Computed values

When Co₂NiSi₆ (Immm) is calculated with PBEsol, the calculated band gap Eg is 0.00 eV.
We ran PBEsol on KAlMo2O8 (P-3m1) (at 4.5 GPa) and found that its calculated band gap Eg is 3.94 eV.
We ran r²SCAN on MgSnZn₄O₆ (P3m1) (remark: doubtful: the gap is so narrow that the bands may be crossed or inverted) and found that its calculated band gap Eg is 0.14 eV.
When NbReS₂Se₂ (P3m1) is calculated with optB86b-vdW, the calculated band gap Eg is 0.00 eV.
We ran LDA on TiReSi (P-62m) (+3% uniaxial strain along [0001], other dimensions held) and found that its calculated band gap Eg is 0.00 eV.
We ran AM05 on LaLuSc₂O₆ (P-3m1) and found that its calculated band gap Eg is 3.13 eV.
We ran vdW-DF on BAs (P63/mmc) (+1.5% uniaxial strain along [11-20]) and found that its calculated band gap Eg is 0.35 eV. Measurements on unstrained BAs (zincblende, F-43m) find a band gap of 1.82 eV.
We ran HSE06@PBE on high quartz (SiO₂) (+3% shear strain between [11-20] and [1-100]) and found that its calculated band gap Eg is 7.36 eV. Experiment gives unstrained SiO2 (phase not stated) a band gap of 9.0 eV (indirect).